Calculated properties

[RPBE//r2SCAN+rVV10] copper (100) surface, bare before adsorption, with 15.8 × 10¹⁴ N atoms/cm² adsorbed, reaction N(g) → N(surface), surface area of 1.01 nm² per cell (remark: r2SCAN+rVV10 missed its lab check; a rebuilt layer, which a real surface needn't reach): integral reaction energy at this coverage, averaged from zero coverage = -3.72 eV
[harmonic transition-state theory on RPBE//rev-vdW-DF2] Al(CH3)3Cl* + Ti(CH3)Cl2* → Ti(CH3)2Cl2* + Al(CH3)2Cl* step on the (110) surface of Al3Ti with Al termination (remark: an adsorbate has partly split; the saddle is only one stage's, and another may be higher; DFT didn't follow the whole path): base-10 logarithm of the per-site reverse rate constant in s⁻¹ at 300 °C and unit coverages = 7.8
[B2GP-PLYP-D3(BJ)//ωB97X-D3(BJ)] gaseous Si(OMe)2, name: dimethoxosilicon (remark: not checked against measurements): ionisation energy (vertical) = 9.09 eV, adiabatic ionization potential = 8.43 eV
[r2SCAN (VASP)] scandium trialuminide (space group Pm-3m), substitutional Si on the Al sublattice at an anti-phase boundary on (111), 1/2[1-10] translation across the fault plane (remark: not checked against measurements): E_seg at the site nearest the fault plane, negative for binding = -0.143 eV, change in the fault energy per 1% of sites (of the Al sites, estimated for a dilute random solution) = -6.3 mJ/m²
[DFT (PBEsol)] orthorhombic molybdenum nickel boride, r2SCAN-relaxed structure, a < b < c: v_F (Fermi-surface average) = 3.74 ×10⁵ m/s
[ωB97M-V//ωB97X-D3(BJ)] gaseous Sn(vinyl)3, name: trivinyltin (remark: not checked against measurements): ionisation energy (vertical) = 7.16 eV, adiabatic ionization potential = 6.19 eV, VEA = 1.27 eV, AEA = 1.97 eV, VDE (anion) = 2.53 eV
[PW6B95-D3(BJ)//ωB97X-D3(BJ)] the gas-phase silylation Ir(MeCp)(cod) + SiH4 → Ir(SiH3)(cod) + MeCpH, MeCpH: 1-methylcyclopentadiene, cod: 1,5-cyclooctadiene (remark: not checked against measurements): enthalpy of the singlet transition state for step 2 of 2 relative to the separated reactants at 298 K = 122.4 kJ mol⁻¹
[hybrid DFT (HSE06)] hafnium zirconate (space group Pc), Mg on the Hf site, polar orthorhombic phase, Hf and Zr in alternate (001) planes, charge -1, spin 1/2, about C1 symmetry, nucleus: Hf with 7 O at 2.03 to 2.26 Å, 2.26 Å from the atom with the most spin (remark: the isotropic part lacks core polarization): smallest-magnitude principal value of the ¹⁷⁷Hf hyperfine tensor = -14.2 MHz, principal component of A(¹⁷⁷Hf) with the second-largest magnitude = -15.2 MHz, ¹⁷⁷Hf A-tensor eigenvalue of largest magnitude = -16.8 MHz
[HSE06 on r2SCAN+rVV10 geometries] wurtzite AlN co-doped with Zn (16.7% of cation sites) and Zr (16.7% of cation sites), (0001) film, +3% biaxial strain, one Al32Zn8Zr8N48 SQS (remark: this method missed its lab check): calculated band gap E_g (counting any defect levels) = 2.86 eV
[DFT (r2SCAN)] interstitial H at the Σ9 (221)[1-10] symmetric tilt grain boundary in CsCl-type RuAl, most stable interstitial site, one solute atom per 0.80 nm² (remark: not checked against measurements): E_segr vs interstitial solute in bulk RuAl (<0 = bound) = -0.44 eV
[r2SCAN + T-matrix and Boltzmann transport] alpha-aluminum(III) oxide (space group R-3c), Be on the Al site, off-centre Be configuration, q = -1, n_def = 1 × 10^20 cm^-3, phonon–electron scattering omitted (remark: this method missed its lab check on dopants that give free carriers; the defect's scattering is probably a little low): κ_lat perpendicular to c at 300 K = 34.6 W m-1 K-1, c-axis lattice thermal conductivity κ_L at 300 K = 34.5 W m-1 K-1
[rev-vdW-DF2] Ti in place of one Ir atom 2.2 Å below the Ir(111) surface (remark: this method missed its lab check on pure metals): Ti_Ir defect formation energy with chemical potentials from solid Ti and solid Ir = -3.34 eV, segregation energy E_seg with respect to the same type of site at a depth of 4.4 Å (negative if this site is favoured) = -0.64 eV